Computed values

1. TiMo (Imma, #74): DFT (r2SCAN) reflectance (450 nm) 56 %, reflectance (550 nm) 57 %, reflectance (633 nm) 58 %, reflectance (650 nm) 58 %
2. KZnPS4 (P2_1/m, #11): r2SCAN+rVV10 distance to the next valence band 0.30 eV
3. BaBi2S4 (Cc, #9): r2SCAN+rVV10 bulk modulus 28 GPa
4. LaYRhGe (Amm2, #38): DFT (r2SCAN) absorption of a small sphere in water (400 to 700 nm) 15 μm²/μm³, absorption of a small sphere in water (700 to 1350 nm) 5.3 μm²/μm³
5. K4Ce3TiS8 (R-3m, #166): hybrid DFT (HSE06) calculated band gap 2.1 eV
6. TiGeO3 (R-3, #148): r2SCAN+U+rVV10 elastic constant (C15) -3.7 GPa
7. AgSbOS (P2_1, #4): r2SCAN with spin–orbit coupling valence spin splitting 1 meV, conduction spin splitting 0.00 meV
8. La2YRh9 (R-3m, #166): DFT (r2SCAN) absorption of a small sphere in water (400 to 700 nm) 12 μm²/μm³, absorption of a small sphere in water (700 to 1350 nm) 3.4 μm²/μm³